| Crystal | Space group | System | Functional | Magnetic moment [μB/atom] |
|---|---|---|---|---|
| MnFePdNi | P3m1 | - | DFT (r2SCAN) | 1.9 |
| CoRuPt2Ni3 | #44 | - | HISS | 1.1 |
| Mg4Co | C2/c | (001) surface, 3.9 Å film | DFT (PBEsol) | 0.2 |
| B20 manganese monosilicide(001) slab | - | 6.7 Å thin film | DFT (r2SCAN) | 1.1 |
| FeCr2Se4 | C2/m | (110) surface, 13.6 Å film | DFT (PBEsol) | 1.0 |
| Ti6Al2C | Fm-3m | (111) surface, 18.9 Å film | rev-vdW-DF2 | 0.2 |
| Li | - | (0001) film, about 15 Å thick, with Mn for the outermost Li | r2SCAN+SOC | 1.5 |
| CoNiZnGe | F-43m | (110) surface, 4.0 Å film | HSE12s | 0.5 |